First-principles data

We ran r²SCAN on the La-Cu-Zn compound La2CuZn [P4/mmm] and found that its absorption cross section per unit volume of a small sphere in water from 400 to 700 nm is 22 μm²/μm³ and its absorption cross section per unit volume of a small sphere in water from 700 to 1350 nm is 6.1 μm²/μm³.
When the Sc-Rh-Ir compound Sc4RhIr3 [I4/mmm] is calculated with r²SCAN, the absorption cross section per unit volume of a small sphere in water from 400 to 700 nm is 24 μm²/μm³ and the absorption cross section per unit volume of a small sphere in water from 700 to 1350 nm is 3.9 μm²/μm³.